{"compound": "MgSc7", "space_group": "P-6m2", "method": "r2SCAN", "electronic density of states near the Fermi level (within about 0.4 eV) [states/eV per atom]": 1.678}
{"compound": "Sr2MgReO6", "space_group": "Fm-3m", "method": "LDA", "remark": "doubtful", "electronic density of states near the Fermi level (within about 0.4 eV) [states/eV per atom]": 0.367}